Computed values

With r2SCAN+rVV10, we obtain for C38H38O4 (space group P-1) a distance to the next valence band of 0.07 eV.
With r2SCAN shifted to the HSE06 gap, we obtain for Eu2InSbO7 (space group Imma) a calculated onset above band gap of 0.18 eV, an onset of direct absorption at 10 per μm of 3.13 eV, a direct absorption at 589 nm of 0.00 per μm and an efficiency of an ideal solar cell 0.5 μm thick by direct absorption of 6.6 %.
With r2SCAN meta-GGA, we obtain for YCo2Ni (space group R-3m) a mean Bader basin volume (Y) of 14.3 Å³, a mean Bader basin volume (Co) of 14.5 Å³ and a mean Bader basin volume (Ni) of 14.2 Å³.
With r2SCAN shifted to the HSE06 gap, we obtain for IrSbSe (space group Pca21) a refractive index at long wavelengths of 3.78, an electronic permittivity of 14.3, a refractive index at 589 nm of 4.67, a birefringence at long wavelengths of 0.012, a birefringence at 589 nm of 0.097 and an onset of direct absorption at 1 per μm of 2.03 eV.
Calculations on Ca5Mg4Ga (space group P4/mmm) with r2SCAN meta-GGA yield a width of hyperbolic range of 0.00 eV and a mean interband ε2 from 800 to 2500 nm of 14.
Calculations on Na2ZnAsH (space group P21/m) with r2SCAN meta-GGA yield an electrons per atom (filled shells, H 1s) of 1.6 and a band centre from the valence band top (filled shells, H 1s) of -3.99 eV.
Calculations on Sr3RhGe3 (space group Cmcm) with r2SCAN meta-GGA yield a states at the Fermi level per eV per atom of its element (Sr 4d) of 0.33, a states at the Fermi level per eV per atom of its element (Rh 4d) of 0.92, a states at the Fermi level per eV per atom of its element (Ge 4s) of 0.022 and a states at the Fermi level per eV per atom of its element (Ge 4p) of 0.53.
Calculations on Sr2SnBi2 (space group P4/mbm) with r2SCAN+rVV10 yield an absorption of a small sphere in water (400 to 700 nm) of 14 μm²/μm³ and an absorption of a small sphere in water (700 to 1350 nm) of 10 μm²/μm³.